ordered In0.375Ga0.25Al0.375P (Cm), +1.5% isotropic strain within the (001) plane | PBEsol (remark: doubtful) | electron effective mass 0.12 electron masses
CO4Si (P2), -3.6% isotropic strain within the (010) plane | PBEsol | electron effective mass 0.59 electron masses
CoCrO3 (R32) | PBE (remark: doubtful) | electron effective mass 2.95 electron masses
F6K2Pd (Fm-3m) | r²SCAN | electron effective mass 1.96 electron masses
CrMoO8Pb2 (I-4m2) | PBE (remark: doubtful) | electron effective mass 1.33 electron masses
Al2BiLaO6 (P4/mmm) | LAK | electron effective mass 0.46 electron masses
ordered W0.25Mo0.75Te2 (Pmm2) | PBE (remark: doubtful) | electron effective mass 0.48 electron masses
Ca2Mg2OF6 (Pmmn) | PBEsol | electron effective mass 0.51 electron masses
ordered Cs0.5Na0.5F (R-3m) | PBEsol | electron effective mass 0.42 electron masses
ordered Ga0.8Al0.2P0.4As0.6 (R3m) | LDA | electron effective mass 0.09 electron masses
HfO4Si (R-3m) | PBEsol | electron effective mass 0.84 electron masses
Na3S3SbSe (R3m), -2.25% (0001) biaxial strain, out-of-plane dimension fixed | PBE | electron effective mass 0.79 electron masses